Calculated properties

Si(100)-(2×1), with one NH2 and one H on each dimer, and every NH2 on the same side of the row, recoil ejection of H from the surface, hydrogen at the very top of the slab, attached through 1 H–N bond, recoiling perpendicularly outward, 0 K, 1.18 nm² cell
functional: r2SCAN meta-GGA
H–N distance (bond to the surface, before recoil): 1.02 angstrom
Bader partial charge on the recoil hydrogen atom before it is kicked: 0.44 e
mean Bader charge on the bonded N neighbors before the kick: -1.61 e

wurtzite beryllia, boron incorporated on the beryllium sublattice (B_Be)
functional: r2SCAN meta-GGA
nearest-neighbor B-O distance (charge state -1): 1.53 angstrom
B displacement from the ideal lattice site, charge state -1: 0.80 angstrom

polar orthorhombic (Pca21) ZrO2 with Ba on 3.12% of the cation sites and compensating vacancies on 1.56% of the O sites, (001) film at +2% biaxial strain, one quasi-random Zr31BaO63 cell, single domain, axis 1 the long one and 3 along the polarization as counted from fluorite
functional: DFT-LDA
remark: not checked against measurements
piezoelectric stress coefficient e33: -2.26 C m⁻²
piezoelectric stress coefficient e31: -2.19 C m⁻²
piezoelectric stress coefficient e32: -2.12 C m⁻²
piezoelectric stress coefficient e15: -0.44 C m⁻²
piezoelectric stress coefficient e24: 0.55 C m⁻²

monoclinic ZrO2 (P21/c), vacancy of O next to a vacancy of Zr, charge -3, spin 1/2, on the O site with 3 Zr at a mean 2.09 Å, about C1 symmetry, nucleus: O with 4 Zr at 2.13 to 2.31 Å, 5.55 Å from the atom with the most spin
functional: DD-PBE0 on HSE06 geometries
¹⁷O A_iso: -4.81 MHz
b(¹⁷O) in A∥ = a + 2b: -0.91 MHz
eQV_zz/h at the ¹⁷O nucleus: -0.85 MHz
spin density integrated over the atom's Voronoi cell: 0.007 electrons

WF6 on Si-CH3-terminated α-cristobalite SiO2(101) (4.9 Si-CH3 per nm²), non-dissociative adsorption, θ = 0.61 nm⁻²
functional: r²SCAN+rVV10
remark: at best metastable, as a reacted form is lower in r2SCAN+rVV10
closest-contact distance between adsorbate W and surface H atoms not bonded to each other: 3.48 angstrom
maximum change in W–F bond length upon adsorption: -0.003 angstrom

monoclinic hafnia (#14), titanium interstitial (Ti_i), net magnetization 0 μB (q = +4), 1 μB (q = +3)
functional: HISS
remark: such values missed their lab check
vertical emission energy for radiative electron capture at charge state +4: 2.70 eV
vertical electron photoionization energy of the defect in charge state +3: 5.69 eV

isolated system of one neutral nickel atom and one neutral silver atom, lowest-energy state found, separate α and β spatial orbitals
functional: scalar-relativistic r²SCAN
⟨S²⟩(R = 0.3 Å): 0.75
⟨S²⟩(R = 0.35 Å): 0.76
⟨S²⟩(R = 0.4 Å): 3.76
⟨S²⟩(R = 0.45 Å): 0.82
⟨S²⟩(R = 0.5 Å): 0.76
⟨S²⟩(R = 0.6 Å): 0.76

ligand redistribution SiCl(CH3)3(g) + Si2H6(g) → SiH(CH3)3(g) + SiH3SiH2Cl(g)
functional: ωB97M-V//ωB97X-D3(BJ)
remark: not checked against measurements
298 K reaction enthalpy: 30.1 kJ mol⁻¹
Gibbs free energy of reaction at 100 °C and 1 bar: 24.1 kJ mol⁻¹
Gibbs free energy of reaction at 200 °C and 1 bar: 22.7 kJ mol⁻¹
Gibbs free energy of reaction at 300 °C and 1 bar: 21.5 kJ mol⁻¹
Gibbs free energy of reaction at 400 °C and 1 bar: 20.3 kJ mol⁻¹

clean W(110), reaction HfCl4 → HfCl3* + Cl* at a full inhibitor layer of 1,3-dimethylimidazol-2-ylidene (bound by IMe → C5H7N2* + ½ H2; 3.4 per nm²), surface cell area 1.48 nm²
functional: rev-vdW-DF2//r²SCAN+rVV10
remark: not checked against measurements; the inhibitors move aside, over an unknown barrier
energy change of reaction from isolated reactants to adsorbed products: -0.23 eV

gas-phase reaction CH3CH2CH2N(CH3)CH3 → CH3CH2CH2 + N(CH3)2
functional: r²SCAN+rVV10//PBE0-D3(BJ)
remark: not checked against measurements
ΔH_298K of reaction: 288.0 kJ mol⁻¹

a-Si3N4 with 4.3 NH2/nm² and 4.3 NH/nm², reaction [C4H11O3Si]* + Mo(CO)6 → [C4H11O3Si]Mo(CO)5* + CO at a full inhibitor layer of butyltrihydroxysilane (bound by Si(nBu)(OH)3 + NH2* → SiC4H11O3* + NH3; 3.4 per nm²), surface cell area 1.16 nm²
functional: optB88-vdW//r²SCAN+rVV10
remark: not checked against measurements; its edge-sharing tetrahedra may be unusually reactive; one patch of a glass that a learned potential made; the separated products may be too high; the slab has a lower form
ΔE_rxn (separated reactants → separated products): 1.10 eV

oxygen transfer from adsorbed MoO2I2 to the Si-terminated (10-11) surface of hexagonal MoSi2 to form adsorbed MoOI2
functional: optB88-vdW//rev-vdW-DF2
remark: this method puts whole depositions too far uphill
ΔE of reaction with adsorbates at infinite separation: -0.63 eV

Si-Si bond oxidation by peracetic acid in water (Si cluster model SiH2(OH)-SiH2OH), 3 additional explicit water molecules, 1 M etchant, stepwise oxidation
functional: r²SCAN-D4/SMD//B3LYP-D4
remark: this method missed its lab check
activation free energy at 25 °C (largest rise from the reactants or any earlier minimum): 47.9 kJ mol⁻¹
per-bond log10 TST rate (rate in s⁻¹) for 1 M etchant at T = 25 °C: 4.4

α-AlF3(01-12) at its fivefold-coordinated site, reaction Al* + 3 F* + HCOOH(g) → Al vacancy + AlF2(HCOO)(g) + HF(g) at a top Al atom (originally bonded to 5 F), 1.92 nm² supercell
functional: ωB97M-V//r²SCAN+rVV10
remark: r2SCAN+rVV10 missed its lab check on which materials etch
overall reaction energy per atom removed: 5.13 eV

N_O in amorphous In-Ga oxide (In:Ga = 1:1), charge +1, as N bonded to an O, with O bonded to In at 2.12 Å, In at 2.24 Å, and N bonded to Ga at 1.95 Å, Ga at 1.95 Å, In at 2.25 Å
functional: r2SCAN meta-GGA
remark: a learned potential made the glass
d(O–N): 1.488 angstrom
highest defect-mode frequency in the harmonic, fixed-host approximation: 859 1/cm
net Bader charge of that oxygen atom: -0.88 e
net Bader charge of that nitrogen atom: -0.91 e

amorphous In-Zn oxide (In:Zn = 1:3), Zn atom (bonded to 4 O; 3.24 Å from the defect) at interstitial H (charge -1; as H on metal; nearest metals Zn at 1.7 Å, Zn at 1.7 Å, Zn at 2.6 Å, In at 3.0 Å and Zn at 3.1 Å)
functional: r2SCAN meta-GGA
remark: such values missed their lab check; a learned potential made the glass; usually not the lowest form at this charge; includes a lasting rearrangement of the glass
⁶⁷Zn quadrupolar coupling constant C_Q: 20.3 MHz
EFG asymmetry parameter η: 0.56